{"formula": "GST124", "sg": "R3m, rhombohedral", "case": "neutral Sb(Ge) center, 28-atom cell, from the pure elements", "xc": "TPSS", "remark": "doubtful: it includes the strain energy of another functional's geometry", "formation energy E_f [eV]": 0.47}